First-principles data

EuIn₂ (Imma, No. 74) was studied in r²SCAN, where its compression modulus equals 42 GPa.

Within Stillinger-Weber (force field), CdZn4Se4Te (R3m) (-1% biaxial strain in the (0001) plane) is found to have a strain energy per atom of 2.304 meV per atom and an average in-plane normal stress (+ tensile, − compressive) of -1.498 GPa.